Simulation summary

With DFT-PBEsol, we obtain for the (10-10) surface of ZnAl2 [P-3m1] (14.5 Å film) an E_surf of 0.99 J m-2.

With DFT-PBEsol, we obtain for the NaSnS2(11-20) surface [R-3m, rhombohedral] (film 5.8 angstroms in thickness) a mean distance to the closest neighbouring atom of 2.636 angstrom, a vertical distance between the film's topmost and bottommost nuclei of 3.804 angstrom and a shortest interatomic distance d_min of 2.523 angstrom.

Calculations on a neutral Ru vacancy (V(Ru)) in RuRhAl [I4mm, tetragonal] (27-atom supercell) with DFT-PBE yield a mean outward relaxation of the nearest neighbours around the defect of -0.001 angstrom and a maximum displacement of a host atom from its unrelaxed position of 0.151 angstrom.

Calculations on the Ta2O5(010) surface [Pmmn, orthorhombic] (film 6.5 angstroms in thickness) with DFT-PBEsol yield a CBM depth below vacuum of 3.72 eV. Experimentally, Ta2O5 (phase not stated) has an electron affinity of 3.3 eV.

Calculations on the ordered Sc0.5Ga0.5N(11-20) surface [P3m1, trigonal] (film 5.1 angstroms in thickness) with DFT (LDA) (remark: doubtful: it includes the strain energy of another functional's geometry) yield an E_surf of 1.80 J m-2.

With HSE06@PBE, we obtain for the SnGe2SeTe2(11-20) surface [P3m1, trigonal] (film 6.3 angstroms in thickness) a calculated band gap Eg of 1.01 eV.

With DFT-PBE, we obtain for the (110) surface of NbP [I41md] (8.2 Å film) an ionization energy of 3.93 eV.

With BLYP, we obtain for a neutral Lu vacancy (V(Lu)) in LuCu5 [I-4m2, tetragonal] (-2% biaxial (001) strain, 24-atom supercell, Cu-rich conditions) (remark: doubtful: it includes the strain energy of another functional's geometry) an energy of formation of 1.30 eV.